First-principles data

With revPBE+D3(BJ)+U, we obtain for LaAuO2 in R-3m a lowest optical phonon at the zone centre (negative if imaginary) of 80.73 cm⁻¹.
Calculations on Ag2Hg in P6/mmm (constrained to the Ag2Bi lattice) with DFT-PBE yield a lowest optical phonon at the zone centre (negative if imaginary) of -40.49 cm⁻¹.
Calculations on Na2YSe2F in Cmmm with SevenNet-0 (machine-learned potential) yield a lowest optical phonon at the zone centre (negative if imaginary) of 40.65 cm⁻¹.
Calculations on ordered GaSe0.5S0.5 in P-6m2 with PBE+D3(BJ) yield a lowest optical phonon at the zone centre (negative if imaginary) of 21.32 cm⁻¹.
With DFT-PBEsol, we obtain for ordered Sc0.5In0.5N in C2/m (strained +1.5% in shear between [001] and [010]) a lowest optical phonon at the zone centre (negative if imaginary) of 123.6 cm⁻¹ and a mean electronic relative permittivity of 9.576.
Calculations on SnGeSiO6 in P2 with MACE-MPA-0 (machine-learned potential) yield a lowest optical phonon at the zone centre (negative if imaginary) of -97.52 cm⁻¹.
With revPBE+D3(BJ), we obtain for InS in C2/m (+0.5% biaxial strain in the (001) plane) a lowest optical phonon at the zone centre (negative if imaginary) of 46.74 cm⁻¹.
With SevenNet-0 (machine-learned potential), we obtain for AgTlI2 in I4/mcm a lowest optical phonon at the zone centre (negative if imaginary) of 10.55 cm⁻¹.